Simulation summary

| Formula | Symmetry | Case | Theory | Remark | Result |
|---|---|---|---|---|---|
| Ag8P | I4/mmm | (100) surface, 8.6 Å film | DFT-r2SCAN | doubtful | vacuum work function 4.38 eV |
| Magnéli phase Ti6O11 | - | - | DFT-r2SCAN | - | mean density of states in a window of roughly ±0.4 eV centred on EF 0.425 states/eV per atom; DOS spin polarization near EF 52.87 %; largest atomic spin magnetic moment 0.388 Bohr magnetons |
| Ta3Nb2Te4 | Cm | - | DFT (LDA) | - | mean density of states in a window of roughly ±0.4 eV centred on EF 0.609 states/eV per atom |
| FeCrNbTa (1 1 0) surface | P4mm | t_film = 6.5 Å | DFT-PBEsol | - | vacuum work function 4.59 eV |
| AgYMg2 | Cmcm | neutral O interstitial, 32-atom host supercell, chemical potentials taken from the elemental phases | DFT (LDA) | doubtful: it includes the strain energy of another functional's geometry | defect formation enthalpy ΔHf -5.29 eV |
| Na2K2SSe | P4mm | neutral Se-on-S antisite defect, supercell size: 48 atoms | r2SCAN+SOC | - | theoretical widest gap in the density of states around EF 2.717 eV; theoretical energy gap between occupied and unoccupied states 2.717 eV |
| ScTiNi2 | P4/mmm | - | DFT-r2SCAN | - | mean density of states in a window of roughly ±0.4 eV centred on EF 0.858 states/eV per atom |
| AgTi2 | I4/mmm | As substituting for Ti, 1/18 substitution | DFT-r2SCAN | - | mean density of states in a window of roughly ±0.4 eV centred on EF 0.784 states/eV per atom |
| PtTeSeS3 | P-1 | - | r2SCAN+rVV10 | - | ρ 6.099 g/cm^3; average nearest-neighbor distance 2.471 Å; unit-cell edge length a 6.139 Å; unit-cell edge length b 7.370 Å; c-axis lattice parameter 7.376 Å; average bond length from Se to its 3 closest atoms 2.621 Å |
| ZnPt3Ti2 (1 0 0) surface | C2/m | t_film = 4.1 Å | WC | doubtful: it includes the strain energy of another functional's geometry | surface energy γ 1.97 J m⁻² |
| Y3Sc4N7 | Imm2 | C substituting for N (site 3 of 7), 1 in 14 | DFT (LDA) | doubtful: it includes the strain energy of another functional's geometry | ΔE_sub 4.42 eV |
| Mo5Ta2Ti | I4/mmm | neutral Mo vacancy (next to 8 Mo), 32-atom host supercell, chemical potentials taken from the elemental phases | DFT-r2SCAN | - | defect formation enthalpy ΔHf 4.57 eV |
| Ag3Al5 | P-4m2 | Pd substituting for Ag (next to 4 Ag and 8 Al), 1 in 12 | DFT-HSE06 | - | ΔE_sub -1.73 eV |
| In2RhMg6 | P31m | Cd substituting for In, 1/12 substitution | r2SCAN+SOC | doubtful: it includes the strain energy of another functional's geometry | ΔE_sub 0.23 eV |
| AuBaGe (11-20) surface | P-6m2 | t_film = 11.1 Å | r2SCAN+SOC | - | vacuum work function 3.22 eV |
| HfCu2Rb2Te4 | C222 | - | DFT-r2SCAN | - | CBM effective mass 0.54 m_0 |
| Al3FeSi2 | I4cm | neutral Fe vacancy, supercell size: 24 atoms | AM05 | - | mean density of states in a window of roughly ±0.4 eV centred on EF 0.343 states/eV per atom |
| Cs2RhF4Cl2 | I4/mmm | - | HISS | - | theoretical energy gap between occupied and unoccupied states 3.064 eV; largest atomic spin magnetic moment 0.745 Bohr magnetons |
| Na3Sr2CaSb2Bi | Amm2 | - | AM05 | - | CBM effective mass 0.10 m_0 |
| In6AuCuPt4La6 | P-62m | - | DFT-HSE06 | - | mean atomic volume 24.1 Å^3/atom |
| PdZrAs2 | P4/nmm | (100) surface, 5.8 Å film | r2SCAN+D3(BJ) | doubtful | mean density of states in a window of roughly ±0.2 eV centred on EF 0.591 states/eV per atom |
| Sn4Ir4Ca3 | I-42m | Sb substituting for Sn, 1/12 substitution | MACE-MPA-0 (machine-learned potential) | - | ΔE_sub -0.02 eV |
| Ba2MgMoO6 | Fm-3m | - | DFT-r2SCAN | - | longitudinal wave speed cL in a polycrystal 6.325 km/s; transverse acoustic velocity vT in polycrystalline form 3.668 km/s; elastic-constant Debye temperature TD 511.9 K |
| molybdenum diarsenide (1 0 0) surface | Cmc21 | t_film = 9.7 Å | MS1 | doubtful: it includes the strain energy of another functional's geometry | surface energy γ 1.90 J m⁻² |
| niobium diboride | P-3m1 | Cl substituting for B, 1/36 substitution | DFT-PBEsol | - | ΔE_sub 8.23 eV |
| FeMn (10-10) surface | P-3m1 | t_film = 4.2 Å | MACE-MPA-0 (machine-learned potential) | - | surface energy γ 2.64 J m⁻² |
| RbCsC2 | Pnma | neutral Cs vacancy, supercell size: 32 atoms | TASK | - | net spin magnetic moment per cell 1 Bohr magnetons; largest atomic spin magnetic moment 0.059 Bohr magnetons |
| Ag9In2Ga | P4/mmm | - | DFT-PBEsol | - | mean density of states in a window of roughly ±0.4 eV centred on EF 0.317 states/eV per atom |
| cadmium metagermanate (0 0 1) surface | C2/c | t_film = 10.5 Å | DFT-HSE06 | - | surface energy γ 0.83 J m⁻² |
| cubic strontium titanium trioxide | Pm-3m | Zn substituting for Ti, 1/8 substitution | DFT-r2SCAN | doubtful: the moment doesn't fit the electron count, so bands are partly filled on this k-mesh | net spin magnetic moment per cell 1.404 Bohr magnetons; largest atomic spin magnetic moment 0.158 Bohr magnetons |
| AlZnCa | Imm2 | - | SevenNet-l3i5 (machine-learned potential) | without LO-TO splitting | maximum zone-center phonon frequency (no LO-TO splitting) 239 cm-1 |
| PdCaO3 | Cmcm | neutral Pd-on-Ca antisite defect, 30-atom host supercell, chemical potentials taken from the elemental phases | BEEF-vdW | doubtful: it includes the strain energy of another functional's geometry | defect formation enthalpy ΔHf 6.81 eV |